Simulation summary

## Hf2CrN3 [Immm], neutral H interstitial, 30-atom cell
HSE results
density of electronic states g(E) within roughly 0.4 eV on either side of the Fermi level: 0.183 states/eV per atom
spin polarisation in the vicinity of the Fermi level: -12.15 %
cell spin magnetic moment: 13.38 μB
largest local spin magnetic moment μ$_{spin}$: 2.904 μB

## Mg14YSc [P4/mmm]
GGA-PBEsol results
density of electronic states g(E) within roughly 0.4 eV on either side of the Fermi level: 0.524 states/eV per atom

## S$_{2}$Ta [R$\bar{3}$m], Bi$_{Ta}$ center, 1 of 8 replaced
rVV10 results
density of electronic states g(E) within roughly 0.4 eV on either side of the Fermi level: 0.443 states/eV per atom

## CV2 [P-3m1], Mg substituting for V, 1 in 18
HSE results
remark: doubtful: the average over energy may be far from the value at the Fermi level itself, and can even change the other way
density of electronic states g(E) within roughly 0.4 eV on either side of the Fermi level: 0.334 states/eV per atom

## Sb$_{3}$TeY$_{4}$ [Cmmm]
GGA-PBEsol results
density of electronic states g(E) within roughly 0.4 eV on either side of the Fermi level: 0.271 states/eV per atom

## Mo$_{2}$Re$_{2}$S$_{5}$SeTe$_{2}$ [Pm]
r2SCAN+D3(BJ) results
density of electronic states g(E) within roughly 0.4 eV on either side of the Fermi level: 0.383 states/eV per atom
excess enthalpy over a mechanical mixture of Pm Mo$_{2}$Re$_{2}$S$_{5}$Te$_{3}$ and Pm Mo$_{2}$Re$_{2}$S$_{5}$Se$_{3}$: -6.922 meV per atom

## Au$_{2}$Ca [Imma]
r²SCAN results
density of electronic states g(E) within roughly 0.4 eV on either side of the Fermi level: 0.312 states/eV per atom

## Co$_{3}$IrNi$_{4}$ [C2/m]
LDA (VWN) results
density of electronic states g(E) within roughly 0.4 eV on either side of the Fermi level: 1.307 states/eV per atom
spin polarisation in the vicinity of the Fermi level: -45.74 %
largest local spin magnetic moment μ$_{spin}$: 1.687 μB

## InSY$_{3}$ [Cmcm]
r2SCAN+SOC results
density of electronic states g(E) within roughly 0.4 eV on either side of the Fermi level: 0.699 states/eV per atom

## La$_{3}$Ru$_{2}$ [R$\bar{3}$c], Zr$_{La}$ center, 1 of 18 replaced
HISS results
density of electronic states g(E) within roughly 0.4 eV on either side of the Fermi level: 0.392 states/eV per atom

## Au$_{3}$In$_{4}$ [C2/m], Au$_{i}^{×}$ center, supercell of 28 atoms
r2SCAN+D3(BJ) results
density of electronic states g(E) within roughly 0.4 eV on either side of the Fermi level: 0.328 states/eV per atom

## BPt$_{3}$ [P6$_{3}$22], Se$_{B}$ center, 1 of 6 replaced
SCAN results
density of electronic states g(E) within roughly 0.4 eV on either side of the Fermi level: 0.496 states/eV per atom

## Pt2AgS4 [I41/amd], Cl substituting for S, 1 in 16
r²SCAN results
density of electronic states g(E) within roughly 0.4 eV on either side of the Fermi level: 0.245 states/eV per atom

## Rh$_{4}$Sc [C2/m], Lu$_{Sc}$ center, 1 of 6 replaced
r2SCAN+SOC results
density of electronic states g(E) within roughly 0.4 eV on either side of the Fermi level: 0.999 states/eV per atom

## Mo$_{2}$S$_{3}$Te$_{5}$V$_{2}$ [P3m1], Nb$_{Mo}$ center (site 1 of 2), 1 of 6 replaced
rVV10 results
density of electronic states g(E) within roughly 0.4 eV on either side of the Fermi level: 0.469 states/eV per atom
spin polarisation in the vicinity of the Fermi level: -10.15 %
cell spin magnetic moment: 5.212 μB
largest local spin magnetic moment μ$_{spin}$: 0.937 μB

## SnTi$_{2}$ [P6$_{3}$/mmc]
SOGGA11 results
remark: doubtful: the average over energy may be far from the value at the Fermi level itself, and can even change the other way
density of electronic states g(E) within roughly 0.4 eV on either side of the Fermi level: 0.931 states/eV per atom

## Ge$_{2}$PtRh [Pmn2$_{1}$], Ru$_{Rh}$ center, 1 of 8 replaced
r²SCAN results
density of electronic states g(E) within roughly 0.4 eV on either side of the Fermi level: 0.218 states/eV per atom

## CGa$_{6}$Ti$_{10}$ [P$\bar{3}$1m], Ta$_{Ti}$ center (site 1 of 3), 10% Ta substitution
mBEEF results
density of electronic states g(E) within roughly 0.4 eV on either side of the Fermi level: 0.809 states/eV per atom

## Cu3V2O8 [P21/c], Si substituting for V, 1 in 4
GGA-PBEsol results
remark: not the ground state; doubtful: the moment doesn't fit the electron count, so bands are partly filled on this k-mesh
density of electronic states g(E) within roughly 0.4 eV on either side of the Fermi level: 0.306 states/eV per atom
spin polarisation in the vicinity of the Fermi level: 0.26 %
cell spin magnetic moment: 4.84 μB
largest local spin magnetic moment μ$_{spin}$: 0.525 μB

## Fe4Co3Ni3 [Pm], neutral Co vacancy (next to 4 Co, 2 Fe and 6 Ni), 40-atom cell
GGA-PBEsol results
remark: doubtful
density of electronic states g(E) within roughly 0.4 eV on either side of the Fermi level: 1.187 states/eV per atom
spin polarisation in the vicinity of the Fermi level: -8.09 %
cell spin magnetic moment: 39.95 μB
largest local spin magnetic moment μ$_{spin}$: 2.444 μB

## AlCu$_{5}$P [P4/mmm]
HSE results
density of electronic states g(E) within roughly 0.4 eV on either side of the Fermi level: 0.234 states/eV per atom

## AlC$_{2}$SbZr$_{4}$ [P$\bar{6}$m2]
HSE results
density of electronic states g(E) within roughly 0.4 eV on either side of the Fermi level: 0.333 states/eV per atom

## CrPt5P [P4/mmm], Sb substituting for Cr, 1 in 4
AM05 results
density of electronic states g(E) within roughly 0.4 eV on either side of the Fermi level: 0.653 states/eV per atom
spin polarisation in the vicinity of the Fermi level: 59.40 %
cell spin magnetic moment: 11.11 μB
largest local spin magnetic moment μ$_{spin}$: 3.210 μB

## NTi$_{2}$V$_{2}$ [P4/mmm]
MS-PBEl results
density of electronic states g(E) within roughly 0.4 eV on either side of the Fermi level: 0.856 states/eV per atom

## K2CuPbN6O12 [Fmmm]
optPBE-vdW results
density of electronic states g(E) within roughly 0.4 eV on either side of the Fermi level: 0.229 states/eV per atom
largest local spin magnetic moment μ$_{spin}$: 0.001 μB

## AlAu$_{2}$Pd$_{2}$ [I4/mmm], In$_{Al}$ center, 1 of 5 replaced
SOGGA results
density of electronic states g(E) within roughly 0.4 eV on either side of the Fermi level: 0.311 states/eV per atom

## Ga8N3As4Sb [P3m1], Si substituting for As (site 2 of 4), 8.33% Si
r²SCAN results
density of electronic states g(E) within roughly 0.4 eV on either side of the Fermi level: 0.107 states/eV per atom

## Al$_{3}$CoCu$_{2}$LiScZr [Pm]
HSE results
density of electronic states g(E) within roughly 0.4 eV on either side of the Fermi level: 0.517 states/eV per atom

## TiV$_{3}$ [Fm$\bar{3}$m]
SCAN results
density of electronic states g(E) within roughly 0.4 eV on either side of the Fermi level: 1.737 states/eV per atom

## Ag$_{2}$CaGeSi [I4mm], Si$_{Ge}^{×}$ center, supercell of 25 atoms
r2SCAN+SOC results
density of electronic states g(E) within roughly 0.4 eV on either side of the Fermi level: 0.297 states/eV per atom

## Al$_{2}$C$_{5}$Si$_{2}$Zr$_{2}$ [R$\bar{3}$m], Al$_{Zr}^{×}$ center, supercell of 33 atoms
HSE results
density of electronic states g(E) within roughly 0.4 eV on either side of the Fermi level: 0.082 states/eV per atom

## CGe$_{5}$Si$_{6}$ [Pm], V$_{Ge}^{×}$ center (site 5 of 5), supercell of 24 atoms
GGA-PBEsol results
density of electronic states g(E) within roughly 0.4 eV on either side of the Fermi level: 0.225 states/eV per atom